Computed values

Calculations on CrNb2B6 (P6/mmm, hexagonal) (treated as non-magnetic) with r²SCAN yield an incompressibility of 298 GPa.
Calculations on SrRbCl3 (Pnma, orthorhombic) with G0W0 with spin-orbit coupling yield a theoretical bandgap energy of 8.61 eV.